When the reaction As-As + H2O → As-OH + H-As of one molecule with one As-As bond in amorphous phase of As2Se3 (at one 2.52 Å bond picked for a low transition state, with the attacked As bonded to 2 Se and 1 As, and the leaving As to 2 Se and 1 As at angles of 86° and 96° to the bond, with the molecule beside it, before it reacts) is calculated with r2SCAN+rVV10 (remark: a learned potential made the glass), the q_Bader(attacked As) is 0.61 e, the Bader charge of the leaving arsenic is 0.34 e, the Bader charge of the molecule-derived O is -1.21 e and the transferred-H Bader charge is 0.62 e.